Task: estimate the MACE-MPA-0 (machine-learned potential) result for Pd$_6$Pt [C2/m, No. 12] (remark: without LO-TO splitting).
Answer: highest Γ-point phonon frequency 186 cm⁻¹